Formula  Symmetry  System  Functional  Result
Rh3CuAl2  P4/mmm  neutral Rh vacancy (8-fold site), 24-atom cell  r2SCAN meta-GGA  mean outward shift of the defect site's first shell of neighbours -0.082 Å; largest shift of a host atom 0.131 Å
Hf3Pt2S3Se7  #156  neutral vacancy on the Pt sublattice (next to 6 S), 45-atom cell  r2SCAN+D3(BJ)  mean outward shift of the defect site's first shell of neighbours 0.168 Å; largest shift of a host atom 0.257 Å
Pd2Sn4Sb  #166  neutral antisite Sn on the Sb sublattice, 28-atom cell  r2SCAN meta-GGA  mean outward shift of the defect site's first shell of neighbours -0.018 Å; largest shift of a host atom 0.086 Å
CuMn4GaSe8  #119  neutral vacancy on the Se sublattice (next to 1 Cu and 3 Mn), 28-atom cell  DFT (PBEsol)  mean outward shift of the defect site's first shell of neighbours 0.411 Å; largest shift of a host atom 0.754 Å
Cs2KRhCl6  #225  neutral antisite Cs on the K sublattice, 40-atom cell  r2SCAN meta-GGA  mean outward shift of the defect site's first shell of neighbours 0.050 Å; largest shift of a host atom 0.050 Å
Co2WSi3  #115  neutral vacancy on the Co sublattice, 24-atom cell  r2SCAN meta-GGA  mean outward shift of the defect site's first shell of neighbours -0.032 Å; largest shift of a host atom 0.250 Å
Pb3SnSSe3  #1  neutral vacancy on the Pb sublattice (site 3 of 3), 32-atom cell  HSE06 hybrid DFT  mean outward shift of the defect site's first shell of neighbours 0.105 Å; largest shift of a host atom 0.407 Å
HgZn2Te3  #8  neutral vacancy on the Hg sublattice (site 1 of 2), 36-atom cell  r2SCAN meta-GGA  mean outward shift of the defect site's first shell of neighbours -0.242 Å; largest shift of a host atom 0.293 Å
BaSr2Mg  C2/m  neutral Sr-on-Ba antisite, 32-atom cell  r2SCAN meta-GGA  mean outward shift of the defect site's first shell of neighbours -0.047 Å; largest shift of a host atom 0.053 Å
Pd12AuSn3  #123  neutral vacancy on the Pd sublattice (site 2 of 5), 32-atom cell  r2SCAN meta-GGA  mean outward shift of the defect site's first shell of neighbours -0.039 Å; largest shift of a host atom 0.068 Å
In3Ga2P2Sb3  #5  neutral antisite P on the Sb sublattice (site 1 of 2), 30-atom cell  r2SCAN meta-GGA  mean outward shift of the defect site's first shell of neighbours -0.201 Å; largest shift of a host atom 0.219 Å
Ca3Mg2Cu2P4  P-3m1  neutral Ca vacancy (9-fold site), 33-atom cell  r2SCAN meta-GGA  mean outward shift of the defect site's first shell of neighbours 0.001 Å; largest shift of a host atom 0.141 Å
InGa7Te3Se5  #156  neutral antisite Te on the Se sublattice (site 1 of 5), 48-atom cell  r2SCAN+D3(BJ)  mean outward shift of the defect site's first shell of neighbours 0.098 Å; largest shift of a host atom 0.100 Å
Y3PdAl5  #157  neutral antisite Pd on the Y sublattice, 27-atom cell  r2SCAN meta-GGA  mean outward shift of the defect site's first shell of neighbours -0.044 Å; largest shift of a host atom 0.224 Å
Sn4Sb3Te  #65  neutral vacancy on the Sb sublattice (site 1 of 2), 32-atom cell  r2SCAN meta-GGA  mean outward shift of the defect site's first shell of neighbours 0.024 Å; largest shift of a host atom 0.213 Å
Y2Cu2P3  P-1  neutral P vacancy (4-fold site), 28-atom cell  r2SCAN meta-GGA  mean outward shift of the defect site's first shell of neighbours -0.075 Å; largest shift of a host atom 0.261 Å
W2Ru3Ir3  Pm  neutral Ir vacancy (site 2 of 3), 32-atom cell  r2SCAN meta-GGA  mean outward shift of the defect site's first shell of neighbours -0.023 Å; largest shift of a host atom 0.048 Å
Ag15InSn4  P4/mmm  neutral Sn-on-Ag antisite (site 1 of 6), 40-atom cell  r2SCAN meta-GGA  mean outward shift of the defect site's first shell of neighbours 0.048 Å; largest shift of a host atom 0.094 Å
CaLa2In  #123  neutral vacancy on the Ca sublattice, 32-atom cell  r2SCAN meta-GGA  mean outward shift of the defect site's first shell of neighbours -0.179 Å; largest shift of a host atom 0.382 Å
Nb2W2S7Te  #156  neutral antisite S on the W sublattice (site 2 of 2), 36-atom cell  r2SCAN+D3(BJ)  mean outward shift of the defect site's first shell of neighbours 0.078 Å
MgLa2Au3Ga4  #115  neutral vacancy on the Ga sublattice (site 2 of 3), 30-atom cell  r2SCAN meta-GGA  mean outward shift of the defect site's first shell of neighbours -0.056 Å; largest shift of a host atom 0.120 Å
Y2ZrInO  #123  neutral vacancy on the Y sublattice, 30-atom cell  r2SCAN meta-GGA  mean outward shift of the defect site's first shell of neighbours 0.038 Å; largest shift of a host atom 0.163 Å
Au7Ag3  P-1  neutral Au vacancy (site 2 of 4), 30-atom cell  r2SCAN meta-GGA  mean outward shift of the defect site's first shell of neighbours -0.043 Å; largest shift of a host atom 0.073 Å
Sc3Pt2Au  #123  neutral vacancy on the Pt sublattice, 24-atom cell  r2SCAN meta-GGA  mean outward shift of the defect site's first shell of neighbours -0.028 Å; largest shift of a host atom 0.158 Å